First-principles data

## alpha-cristobalite SiO₂ (101) surface, single silanol coverage 4.9 /nm², reaction O-SiMe3* + H2O → O-H* + SiMe3(OH) (inhibitor's displacement; following O-H* + SiMe3(NMe2) → O-SiMe3* + HNMe2; the grafted Si is bonded to one O of the surface), 1.63 nm² cell
rev-vdW-DF2//r2SCAN+rVV10 results
remark: not checked against measurements
precursor-state adsorption energy before reaction (negative = bound): -0.63 eV
ΔE_rxn from the separated reactants to the separated products: 0.46 eV
pre-desorption reaction energy, from separated reactants to adsorbed products: -0.39 eV
energy of desorption of the gaseous product: 0.85 eV

## anatase-phase TiO₂, (101) film at -3% biaxial strain, space group C2/m, the ideal anatase cell's axes, single domain at 0 K and fixed strain
DFT-PBEsol results
remark: the same calculation in r2SCAN+rVV10 missed its lab check
average static dielectric constant: 43.3
static k value in the film thickness direction: 67.4
static relative permittivity along the a axis: 65.7
total (electronic + ionic) dielectric constant along b: 38.4
total (ionic + electronic) dielectric constant in the c direction: 25.8

## the reaction C2H2* → 2 CH* on Ir(111) precovered with 23.3 B per nm², 1.03 nm² cell
harmonic transition-state theory on rev-vdW-DF2 results
remark: this method missed its lab check on clean surfaces' barriers; the surface itself rearranges; the layer rearranges into a lower form than its reference; the saddle has no imaginary mode on a rigid slab; the layer rearranges into a higher form than its reference, and a lower one may exist; the search may have missed a lower arrangement of the layer
log10(k_rev/s⁻¹) at 300 °C, per site at unit coverages: -8.1

## a-SiCN:H with 39 at.% H (modeled as Si₃₆N₂₂C₂₈H₅₄), reaction Si-C + NH3 → Si-NH2 + H-C of one molecule with one Si-C bond, at one 1.9 Å bond picked as typical, with the attacked Si bonded to 1 N and 3 C, and the leaving C to 1 H and 3 Si at angles of 104°, 110° and 121° to the bond
r2SCAN on r2SCAN+rVV10 geometries results
remark: barely checked against measurements; the glass is a bond-switching model; probably about 0.2 eV too low, to judge by coupled cluster on molecules
transition-state energy relative to the gas-phase molecule and pristine glass: 2.96 eV
E_TS − E(lowest state of the molecule beside the bond): 2.56 eV

## OH/diamond(100)-(2×1) with one H on every dimer atom, coverage 0.99 per nm², reacted: OH2 (with H from the surface, unbound)
r2SCAN+rVV10 results
net Bader charge on the adsorbate's original atoms: -0.61 e
vacuum level shift ΔE_vac due to adsorption: 0.33 eV
absolute Hirshfeld spin moment of the adsorbate: 0.06 μ_B

## tantalum(IV) carbide (TaC) in Fm3̄m, H at a vacancy trap on the C sublattice, H next to 6 Ta
RPBE on rescaled r2SCAN geometries results
remark: not checked against measurements
binding energy E_b between the vacancy and the H interstitial (zero-point vibrations omitted, positive if binding is favourable): 1.98 eV
energy released when the vacancy captures an interstitial H atom (positive if exothermic, with r²SCAN zero-point correction): 2.16 eV

## surface reaction SiHI* → SiH* + I* on the Ni-terminated δ-Ni₂Si(100) surface (axes b < a < c)
harmonic transition-state theory on optB88-vdW//rev-vdW-DF2 results
remark: the same calculation in rev-vdW-DF2 missed its lab check on barriers
log10 of the forward rate constant in s⁻¹ at 200 °C: 8.8
log10 of the forward rate constant in s⁻¹ at 300 °C: 9.4
log10 of the forward rate constant in s⁻¹ at 400 °C: 9.9
log10(k_rev/s⁻¹) at 300 °C, per site at unit coverages: 6.3

## Y/Nb co-substituted ZrO₂ (monoclinic, P21/c) with cation fractions of 3.12% and 3.12%, respectively, stress-free, one quasi-random Zr30YNbO64 cell
r2SCAN+rVV10 results
O effective coordination number: 3.4
mean interatomic distance from O to its bonded neighbors: 2.141 Å

## a-Si₄O₅N₂, one H2O molecule
PBE0-D3(BJ) on r2SCAN+rVV10 geometries results
remark: not checked against measurements; a learned potential made the glass; for the intact gas, which may also react with the glass; in some cells a lower path may be missing, or the top is approximate, as no saddle converged
median permeation activation energy E_P (5 cells, maximum along the most favorable pathway through the glass, measured from the free gas): 0.78 eV
migration barrier from the lowest-energy site to the highest saddle point on the most favorable path through the glass, median across 5 simulation cells: 1.36 eV

## clean ruthenium (0001) surface, reaction [C4H9S]* + AlCl3 → Cl* + [C4H9S]AlCl2 at a full inhibitor layer of butanethiol (bound by BuSH → C4H9S* + ½ H2; 5.7 per nm²), 1.57 nm² cell, gas at 10 Pa
transition-state theory on rev-vdW-DF2//r2SCAN+rVV10 results
remark: not checked against measurements; from a constrained structure, not a true saddle; the top may be a constrained point on the way into the layer; with estimated vibrations
Arrhenius activation energy of the reaction from the adsorbed state at 250 °C: 2.18 eV
lg(k/s⁻¹) for the reaction starting from the adsorbed state, 250 °C: -7.5
log10 k_r (reverse reaction, k_r in s⁻¹) at 250 °C: 5.0
log10 of the fraction of impinging molecules that react at 250 °C: -21.4

## LiRh₂Ge in Fm3̄m, r2SCAN structure
r2SCAN + spin-orbit coupling + Boltzmann transport with a constant mean free path results
remark: not checked against measurements
transverse orbital magnetoresistance Δρ/ρ at Bλ = 100 T nm (averaged over three axes): 0.28 %
transverse orbital magnetoresistance Δρ/ρ at Bλ = 1000 T nm (averaged over three axes): 14 %
longitudinal orbital MR ratio [ρ(B) − ρ(0)]/ρ(0) at Bℓ = 100 T nm, three-axis mean: 0.065 %
longitudinal orbital MR ratio [ρ(B) − ρ(0)]/ρ(0) at Bℓ = 1000 T nm, three-axis mean: 2.1 %

## an O vacancy in amorphous Ga-Zn oxide (Ga:Zn = 2:1), 168-atom sample no. 7
DFT-r2SCAN results
remark: a learned potential made the glass; not checked against measurements; the RPA puts such levels lower in energy; corrected for the glass's own relaxation
trap depth below E_C of the (+2/0) level, with the energetically preferred site taken for each charge: -0.19 eV

## SiCl₂* on Co/Si-terminated CoSi₂(110)
rev-vdW-DF2 results
ΔE_ZPE upon adsorption: 0.04 eV
net Bader charge of the adsorbate: 0.01 e
adsorption-induced work function shift Δφ for a surface area of 1.21 nm² per adsorbate: 0.21 eV
maximum harmonic vibrational wavenumber of the adsorbate: 524 cm⁻¹

## TiAl in P4/mmm, superlattice intrinsic stacking fault on (111), with a shift of 1/6[11-2], under 3% tensile strain along the plane's normal, counting the work against that constant stress
LDA on r2SCAN geometries results
remark: the same calculation in r2SCAN missed its lab check
planar fault energy: 179 mJ/m²

## solid Al(C9H11F6N2O)(Me)2 (C9H11F6N2O has SMILES CN(C)CCN=C(C=C([O-])C(F)(F)F)C(F)(F)F), molecular crystal, space group P21/c, 4 formula units per primitive cell, hypothetical packing copied from the In analogue, an ordered model of a disordered crystal
rev-vdW-DF2 results
minimum intermolecular Al–C distance: 3.96 Å

## (Ca, Si)-codoped w-AlN with Ca on 25% and Si on 25% of cation sites, stress-free, one quasi-random Al24Ca12Si12N48 cell
r2SCAN+rVV10 results
Al effective coordination number: 3.8
mean interatomic distance from Al to its bonded neighbors: 1.899 Å
Ca effective coordination number: 4.1
mean interatomic distance from Ca to its bonded neighbors: 2.286 Å
Si effective coordination number: 3.6
mean interatomic distance from Si to its bonded neighbors: 1.757 Å